Calculated properties

reznitskyite (CaFMgO4V), Ag substituting for Ca (Ag_Ca), sublattice concentration 1/4 / r2SCAN+D3(BJ) / calculated widest band gap in the vicinity of the Fermi level 2.569 eV / calculated HOMO-LUMO gap 0.933 eV
La2LuO9Y3 [P3m1, No. 156], neutral Li at an interstitial site (Li_i), 45-atom supercell / r2SCAN+D3(BJ)-ATM (remark: doubtful: the run may have ended in a false, metastable or unconverged electronic or spin state) / calculated widest band gap in the vicinity of the Fermi level 3.962 eV
Li2AgTlCl6 [R3], Ge substituting for Tl, 1 in 4 / PBEsol+D3 / calculated widest band gap in the vicinity of the Fermi level 2.345 eV / calculated HOMO-LUMO gap 0.042 eV
calcium fluorosilicate [Fm-3m, No. 225] / r2SCAN+SOC / calculated widest band gap in the vicinity of the Fermi level 8.307 eV / calculated HOMO-LUMO gap 8.307 eV
Ga5Al2P4Sb3 [Cm], neutral Al-on-Ga antisite (site 4 of 5), 42-atom cell / M06-HF / calculated widest band gap in the vicinity of the Fermi level 5.013 eV / calculated HOMO-LUMO gap 5.013 eV
Cd4HgS4Se [P1] / HSE06 / calculated widest band gap in the vicinity of the Fermi level 1.464 eV / calculated HOMO-LUMO gap 1.464 eV
CdPb2S2Se [I4/mmm, No. 139], P substituting for S (PS), 5.56% P doping / HSE06 / calculated widest band gap in the vicinity of the Fermi level 0.308 eV / calculated HOMO-LUMO gap 0.000 eV
MoS2Se6W3 [P-6m2, No. 187], neutral S interstitial (S_i), 36-atom supercell / HSE06 / calculated widest band gap in the vicinity of the Fermi level 0.893 eV / calculated HOMO-LUMO gap 0.893 eV